First-principles data

* Na2TiF6 [P321]: r2SCAN meta-GGA electron mass (along c) 37 m_e
* Heusler TmCu2In: r2SCAN meta-GGA unscreened plasma energy of free electrons 5.22 eV, lowest plasmon 13.61 eV, sunlight absorbed by an opaque piece 43 %, daylight through a 10 nm film 26 %, mean interband ε2 from 800 to 2500 nm 20
* La2AgGaTe5 [Cmc21, no. 36]: r2SCAN+rVV10 shifted to the HSE06 gap calculated onset above band gap 0.22 eV, onset of direct absorption at 10 per μm 1.88 eV, direct absorption at 589 nm 16 per μm, efficiency of an ideal solar cell 0.5 μm thick by direct absorption 24.5 %
* Gd(SH)2Cl [P21/m, no. 11]: r2SCAN+rVV10 other spins edge below the valence band top 0.01 eV, other spins edge above the conduction band bottom 0.09 eV